First-principles data

Q: What does PET-OMat-S (machine-learned potential) give for Pt₂Ni₄FeMn (P4̄m2)?
A: The ΔH_mix relative to MnFeNi₆ (P4/mmm) and MnFePt₆ (P4/mmm) is -42.16 meV atom⁻¹.